Calculated properties

We ran WC on B₄MoNb [P6/mmm, No. 191] (2/2 superlattice) and found that its density of states within about 0.4 eV of the Fermi level is 0.429 states/eV per atom.

We ran GGA-PBEsol on Au₃TaZn₂ [P4/mmm, No. 123] and found that its density of states within about 0.4 eV of the Fermi level is 0.382 states/eV per atom.

We ran DFT-LDA on CoMnTi₂W₄ [P4̄m2, No. 115] (1/1 superlattice) and found that its density of states within about 0.4 eV of the Fermi level is 0.827 states/eV per atom and its largest spin moment on one atom is 0.000 μB.

We ran HSE06+D3(BJ) on 3R-NbSe2 [R3m] and found that its density of states within about 0.4 eV of the Fermi level is 0.596 states/eV per atom, its shear modulus (Hill average) is 39.53 GPa, its Young's modulus (Hill average) is 97.33 GPa, its elastic constant C11 is 173.8 GPa, its elastic constant C12 is 52.05 GPa and its elastic constant C13 is 13.49 GPa.

When HfSe₄V [P3̄m1, No. 164] is calculated with rVV10+SOC, the density of states within about 0.4 eV of the Fermi level is 0.503 states/eV per atom, the largest spin moment on one atom is 1.281 μB and the largest orbital moment on one atom, in size is 0.021 μB.

When FeMoTi₃V₃ [R3, No. 146] (1/1 superlattice) is calculated with DFT-LDA, the density of states within about 0.4 eV of the Fermi level is 1.242 states/eV per atom.

We ran GGA-PBEsol on Co4Al4GaGe [P-3m1] (2 + 2 superlattice) and found that its density of states within about 0.4 eV of the Fermi level is 0.686 states/eV per atom.

We ran optB86b-vdW on FeGeMn₂ [F4̄3m, No. 216] (remark: doubtful) and found that its density of states within about 0.4 eV of the Fermi level is 0.654 states/eV per atom and its largest spin moment on one atom is 2.377 μB.

We ran HSE on WC-type NTa and found that its density of states within about 0.4 eV of the Fermi level is 0.025 states/eV per atom.

When A15 Mo₃Sn [Pm3̄n, No. 223] is calculated with GGA-PBEsol, the density of states within about 0.4 eV of the Fermi level is 0.573 states/eV per atom.

We ran DFT-LDA on Co3Ni [C2/m] and found that its density of states within about 0.4 eV of the Fermi level is 1.280 states/eV per atom, its spin polarisation near the Fermi level is -46.86 % and its largest spin moment on one atom is 1.597 μB.

When AgAl [P6̄m2, No. 187] (3/3 superlattice) is calculated with GGA-PBEsol, the density of states within about 0.4 eV of the Fermi level is 0.333 states/eV per atom.

When Ti2SeS [P-6m2] (1 + 1 superlattice) is calculated with HSE, the density of states within about 0.4 eV of the Fermi level is 0.367 states/eV per atom.

When PtTi₂ [I4/mmm, No. 139] is calculated with HSE, the density of states within about 0.4 eV of the Fermi level is 0.443 states/eV per atom.

When MoFeIr2 [P4/mmm] is calculated with r²SCAN, the density of states within about 0.4 eV of the Fermi level is 0.734 states/eV per atom.

We ran r²SCAN on AgAu [P4/nmm, No. 129] (2/2 superlattice) and found that its density of states within about 0.4 eV of the Fermi level is 0.259 states/eV per atom.

We ran DFT-LDA on Ti2PdIrSiGe [Pm] (1 + 1 superlattice) and found that its density of states within about 0.4 eV of the Fermi level is 0.668 states/eV per atom.

When Zr4Ta2BiSb [P4/mmm] (1 + 1 superlattice) is calculated with r²SCAN, the density of states within about 0.4 eV of the Fermi level is 0.623 states/eV per atom.

We ran HISS on delta′-NNb and found that its density of states within about 0.4 eV of the Fermi level is 0.127 states/eV per atom.

When GaHf₄Sn [P4/mcc, No. 124] (1/1 superlattice) is calculated with LAK, the density of states within about 0.4 eV of the Fermi level is 0.656 states/eV per atom.

We ran HSE on WC-type MoP and found that its density of states within about 0.4 eV of the Fermi level is 0.310 states/eV per atom.

When Ag₃Pt [Pm3̄m, No. 221] is calculated with mBEEF (remark: doubtful), the density of states within about 0.4 eV of the Fermi level is 0.277 states/eV per atom.

When ordered Co₂Zr₀.₅Ti₀.₅Si₂ [Pmmn, No. 59] (2/2 superlattice) is calculated with GGA-PBEsol, the density of states within about 0.4 eV of the Fermi level is 0.604 states/eV per atom.

We ran optB88-vdW on Al₄CoCuTi₄ [P4mm, No. 99] (2/2 superlattice) and found that its density of states within about 0.4 eV of the Fermi level is 0.783 states/eV per atom.

When CoGeSr₂ [R3m, No. 160] is calculated with optB88-vdW, the density of states within about 0.4 eV of the Fermi level is 1.052 states/eV per atom.

When Ti4MnCr [Cmmm] (1 + 1 superlattice) is calculated with TPSS, the density of states within about 0.4 eV of the Fermi level is 1.505 states/eV per atom.

We ran WC on B19 MoPt and found that its density of states within about 0.4 eV of the Fermi level is 0.695 states/eV per atom.

We ran r²SCAN on AsBiGe₂P₂Sn₂Zn₂ [P1, No. 1] (2/2 superlattice) and found that its density of states within about 0.4 eV of the Fermi level is 0.114 states/eV per atom.

When β-MoGe2 [I4/mmm] is calculated with HSE, the density of states within about 0.4 eV of the Fermi level is 0.108 states/eV per atom.

When LaMn₂ [Fd3̄m, No. 227] is calculated with GGA-PBEsol (remark: not the ground state), the density of states within about 0.4 eV of the Fermi level is 1.199 states/eV per atom, the spin polarisation near the Fermi level is -8.28 %, the largest spin moment on one atom is 2.080 μB, the magnetocrystalline anisotropy (positive for an easy axis) is 0.000 meV/atom, the magnetocrystalline anisotropy per volume (positive for an easy axis) is 0.000 MJ/m³ and the orbital moment of the most magnetic element is -0.007 μB.

We ran r²SCAN on FeGaMnNi₄Si [P4mm, No. 99] (2/2 superlattice) (remark: doubtful: it relaxed to a cell whose proportions differ from the given one's by over 8%) and found that its density of states within about 0.4 eV of the Fermi level is 0.585 states/eV per atom, its spin polarisation near the Fermi level is -39.42 % and its largest spin moment on one atom is 3.772 μB.

When ordered Ta₀.₅Nb₀.₅Al₃ [P4/mmm, No. 123] (1/1 superlattice) is calculated with r²SCAN, the density of states within about 0.4 eV of the Fermi level is 0.155 states/eV per atom.